Within r²SCAN + SOC, hole transport in Se$_2$Te (C2) (remark: The undoped crystal's own electrons and holes change the coefficient by 10 μV/K or more up to 10¹⁹ per cm³ at 900 K, and the second set's often at heavier doping and lower temperature too. Those values hang on the gap, and on giving electrons and holes the same relaxation time. r2SCAN usually makes a gap too narrow. HSE06 gives these bands a gap of 1.05 eV) is found to have a (PF/τ)_max (300 K) of 32 ×10¹⁰ W/(m K² s), a (PF/τ)_max (600 K) of 76 ×10¹⁰ W/(m K² s) and a (PF/τ)_max (900 K) of 120 ×10¹⁰ W/(m K² s).

Hole transport in Cs$_2$O$_3$Zr (Cmcm) was studied in r²SCAN + SOC, where its (PF/τ)_max (300 K) equals 16 ×10¹⁰ W/(m K² s), its (PF/τ)_max (600 K) equals 22 ×10¹⁰ W/(m K² s) and its (PF/τ)_max (900 K) equals 23 ×10¹⁰ W/(m K² s).

Electrons in the conduction band of Cd$_2$O$_4$Sn (Pbam) was studied in HSE06 + SOC, where its (PF/τ)_max (300 K) equals 1.9 ×10¹⁰ W/(m K² s), its (PF/τ)_max (600 K) equals 5.1 ×10¹⁰ W/(m K² s) and its (PF/τ)_max (900 K) equals 9.3 ×10¹⁰ W/(m K² s).

Hole transport in AlH$_6$Pr (R$\bar{3}$m) was studied in DFT-HSE06, where its (PF/τ)_max (300 K) equals 23 ×10¹⁰ W/(m K² s), its (PF/τ)_max (600 K) equals 75 ×10¹⁰ W/(m K² s) and its (PF/τ)_max (900 K) equals 130 ×10¹⁰ W/(m K² s).

Electrons in KSnAs (P63mc) was studied in HSE06 + SOC, where its (PF/τ)_max (300 K) equals 15 ×10¹⁰ W/(m K² s), its (PF/τ)_max (600 K) equals 47 ×10¹⁰ W/(m K² s) and its (PF/τ)_max (900 K) equals 84 ×10¹⁰ W/(m K² s).

Within r²SCAN + SOC, hole transport in N$_6$ScW$_2$Y (C2/c) is found to have a (PF/τ)_max (300 K) of 8.0 ×10¹⁰ W/(m K² s), a (PF/τ)_max (600 K) of 20 ×10¹⁰ W/(m K² s) and a (PF/τ)_max (900 K) of 28 ×10¹⁰ W/(m K² s).

Electrons in C6H8AgN3O2 (P21) was studied in r²SCAN + SOC, where its (PF/τ)_max (300 K) equals 6.7 ×10¹⁰ W/(m K² s), its (PF/τ)_max (600 K) equals 11 ×10¹⁰ W/(m K² s) and its (PF/τ)_max (900 K) equals 12 ×10¹⁰ W/(m K² s).

Hole transport in zinc-blende CdSe was studied in r²SCAN + SOC (remark: The undoped crystal's own electrons and holes change the coefficient by 10 μV/K or more up to 10¹⁸ per cm³ at 900 K, and the second set's often at heavier doping and lower temperature too. Those values hang on the gap, and on giving electrons and holes the same relaxation time. r2SCAN usually makes a gap too narrow. HSE06 gives these bands a gap of 1.39 eV), where its (PF/τ)_max (300 K) equals 6.9 ×10¹⁰ W/(m K² s), its (PF/τ)_max (600 K) equals 26 ×10¹⁰ W/(m K² s) and its (PF/τ)_max (900 K) equals 54 ×10¹⁰ W/(m K² s).

Within r²SCAN + SOC, electrons in CsSr2Nb3O10 (P4/mmm) is found to have a (PF/τ)_max (300 K) of 3.8 ×10¹⁰ W/(m K² s), a (PF/τ)_max (600 K) of 7.4 ×10¹⁰ W/(m K² s) and a (PF/τ)_max (900 K) of 11 ×10¹⁰ W/(m K² s).

Hole transport in CCaO$_3$-IIIb was studied in HSE06 + SOC, where its (PF/τ)_max (300 K) equals 12 ×10¹⁰ W/(m K² s), its (PF/τ)_max (600 K) equals 16 ×10¹⁰ W/(m K² s) and its (PF/τ)_max (900 K) equals 16 ×10¹⁰ W/(m K² s).

Electrons in the conduction band of Bi$_3$O$_6$Sc (R$\bar{3}$) was studied in r²SCAN + SOC, where its (PF/τ)_max (300 K) equals 7.2 ×10¹⁰ W/(m K² s), its (PF/τ)_max (600 K) equals 14 ×10¹⁰ W/(m K² s) and its (PF/τ)_max (900 K) equals 18 ×10¹⁰ W/(m K² s).

Electrons in the conduction band of AlCaHSi (P3m1) was studied in r²SCAN + SOC (remark: The undoped crystal's own electrons and holes change the coefficient by 10 μV/K or more up to 10¹⁸ per cm³ at 600 K and up to 10¹⁹ at 900 K, and the second set's often at heavier doping and lower temperature too. Those values hang on the gap, and on giving electrons and holes the same relaxation time. r2SCAN usually makes a gap too narrow. HSE06 gives these bands a gap of 0.89 eV), where its (PF/τ)_max (300 K) equals 19 ×10¹⁰ W/(m K² s), its (PF/τ)_max (600 K) equals 46 ×10¹⁰ W/(m K² s) and its (PF/τ)_max (900 K) equals 76 ×10¹⁰ W/(m K² s).